First-principles data

r2SCAN+rVV10 gives 1L-ZrSe₃ in contact with Zn (0001) (remark: the sheet didn't stay whole) an unrelaxed work of separation W_sep of 0.992 J/m², a height of the monolayer above the substrate surface of 2.88 angstrom, a contact work function of 4.30 eV and an E_vac(with sheet) − E_vac(without sheet) of 0.872 eV. r2SCAN+rVV10 predicts that 1L-Bi₂Te₃ in contact with W (100) (remark: the sheet didn't stay whole) has an unrelaxed work of separation W_sep of 4.01 J/m², a height of the monolayer above the substrate surface of 1.86 angstrom, a contact work function of 4.20 eV and an E_vac(with sheet) − E_vac(without sheet) of 0.234 eV.